First-principles data

Within HSE06@PBE, a sheet of InGaS2 (P3m1) (1 layer) is found to have a calculated lowest direct band-gap energy E_dir of 2.947 eV. tetragonal GeSiO4 (#82) was studied in PBE+D3, where its calculated width of the largest electronic gap close to EF equals 4.900 eV and its calculated electronic gap between occupied and empty levels equals 4.900 eV. a (11-20)-oriented rhombohedral InGaAsSb surface (#160) (6.4 Å film) was studied in LDA, where its work function Φ equals 4.97 eV. A bismuth dopant on a molybdenum site (Bi_Mo) (next to 6 S) in hexagonal MoSSe (#187) (1 in 8) was studied in LDA (remark: doubtful: it includes the strain energy of another functional's geometry), where its substitutional energy equals 5.66 eV. a (11-20)-oriented rhombohedral MgZnO2 surface (#166) (4.6 Å film) was studied in PBE, where its mean nearest-neighbor separation equals 2.073 Å, its z_max − z_min of the slab's atomic positions equals 2.946 Å and its shortest interatomic distance equals 2.027 Å. monoclinic SnGeF4 (#4) was studied in r²SCAN+rVV10+SOC, where its calculated lowest direct band-gap energy E_dir equals 4.423 eV. a (100)-oriented orthorhombic WMo2 surface (#69) (7.8 Å film) was studied in PBE, where its density of states N(E) averaged over approximately EF ± 0.2 eV equals 1.146 states/eV per atom. Within r2SCAN, a (010)-oriented alpha-PbF2 surface (5.8 Å film) is found to have a mean nearest-neighbor separation of 2.375 Å, a z_max − z_min of the slab's atomic positions of 3.853 Å and a shortest interatomic distance of 2.293 Å. a (110)-oriented tetragonal Si2SnGe surface (#123) (8.2 Å film) was studied in PBE, where its surface formation energy equals 0.39 J/m2. Within PBEsol, a (11-20)-oriented NiAs-type TiAs surface (#194) (3.6 Å film) is found to have a surface formation energy of 1.11 J/m2. a (11-20)-oriented rhombohedral ZnSiSb2 surface (#160) (4.3 Å film) was studied in PET-OMAD-S (machine-learned potential), where its surface formation energy equals 0.46 J/m2. The (11-20) surface of MgPbSSe (R3m) (4.0 Å film) was studied in PBE, where its electron affinity (EA) equals 2.84 eV. Within LDA, a tin dopant on an aluminum site (Sn_Al) in monoclinic Mg2AlIn (#10) (1 in 8) (remark: doubtful: it includes the strain energy of another functional's geometry) is found to have a substitutional energy of -0.42 eV. Within PBE, a (110)-oriented chalcopyrite AgGaS2 surface (7.9 Å film) (remark: doubtful: it includes the strain energy of another functional's geometry) is found to have a surface formation energy of 0.31 J/m2. Within LDA, trigonal HfTe2 (#164) is found to have a density of states N(E) averaged over approximately EF ± 0.4 eV of 0.289 states/eV per atom. Within LDA, a sheet of orthorhombic VOBr (#59) (1 layer) is found to have a magnetic moment per atom of 0.67 μ_B/atom. tetragonal Ba3SrF4Cl4 (#107) was studied in PBE+D3(BJ), where its orientationally averaged effective hole mass (harmonic average) equals 1.833 m_e. a (010)-oriented orthorhombic HfZrO4 surface (#65) (10.4 Å film) was studied in LDA, where its electron affinity (EA) equals 4.67 eV. Within WC, the neutral nitrogen interstitial (N_i) in Mo2AlC MAX phase (#194) (32-atom cell, from the pure elements) (remark: doubtful: it includes the strain energy of another functional's geometry) is found to have an E_form of -1.46 eV. orthorhombic RhPbBi (#46) was studied in PET-OMAD-S (machine-learned potential), where its incompressibility equals 92 GPa. Within PBEsol, orthorhombic Ti3NbSi4 (#47) is found to have a cell length a of 3.565 Å, a unit-cell parameter b of 4.312 Å, a c lattice constant of 7.560 Å, a mass density of 4.985 g/cm3, a mean nearest-neighbor separation of 2.590 Å and a mean interatomic distance between niobium and its 12 nearest neighbouring atoms of 2.765 Å. Within PBEsol, B substituting for Si in Ge5SiC2 (R3m) (1 in 4) is found to have a density of states N(E) averaged over approximately EF ± 0.4 eV of 0.108 states/eV per atom. trigonal GaAl2Sb3 (#156) was studied in r²SCAN+rVV10, where its calculated energy gap equals 0.90 eV. Within PBE+rVV10L, a magnesium dopant on a silicon site (Mg_Si) (site 2 of 3) in monoclinic Ge2Si3 (#12) (1 in 18) (remark: doubtful: it includes the strain energy of another functional's geometry) is found to have a substitutional energy of 1.92 eV.